Computed values

| Compound | Symmetry | Method | Cohesive energy with spin-orbit coupling [eV/atom] |
|---|---|---|---|
| orthorhombic KNa2PtO2 | Pnnm, No. 58 | r2SCAN meta-GGA | 3.45 |
| double perovskite La2ZnPtO6 | - | r2SCAN meta-GGA | 5.61 |
| cubic MgTiPtZn | F-43m, No. 216 | r2SCAN meta-GGA | 3.83 |
| monoclinic Na3Ta2NbN6 | C2/m, No. 12 | r2SCAN meta-GGA | 5.52 |